Computed values

PBEsol predicts that the band of the Si-O stretch of OH bonded to Si (mixed with the bend of OH bonded to Si; motion of the slab's own bonds; the lower in wavenumber of 2 such; one mode per cell) at the reacting site after the step O-H* + HfCp2Cl2 → O-Hf(C5H5)2Cl* + HCl on SiO2(101) (α-cristobalite, 4.9 single silanols/nm²) (1.6 nm² surface cell) (remark: the product may have lower forms) has a mean length of the stretching bonds of 1.634 Å.